{"formula": "GaSe", "sg": "P-3m1", "xc": "r2SCAN+rVV10 with independent particles and HSE06's gap, where absorption reaches 1 per μm", "photon energy at α = 1 × 10⁴ cm⁻¹ [eV]": 1.93}
{"formula": "TiNbSbO6", "sg": "C2", "case": "gap: G0W0, wavelength: 589, thickness: 500", "xc": "r2SCAN with independent particles and G0W0's gap, where absorption reaches 1 per μm", "photon energy at α = 1 × 10⁴ cm⁻¹ [eV]": 3.83}
{"formula": "Ca4N2S", "sg": "Fd-3m", "case": "gap: own, wavelength: 589, thickness: 500", "xc": "r2SCAN with independent particles and r2SCAN's gap, where absorption reaches 1 per μm", "remark": "0.94 eV above the gap", "photon energy at α = 1 × 10⁴ cm⁻¹ [eV]": 2.87}
{"formula": "BaPdS2", "sg": "Cmcm", "xc": "r2SCAN+rVV10 with independent particles and HSE06's gap, where absorption reaches 1 per μm", "remark": "0.68 eV above the gap", "photon energy at α = 1 × 10⁴ cm⁻¹ [eV]": 1.87}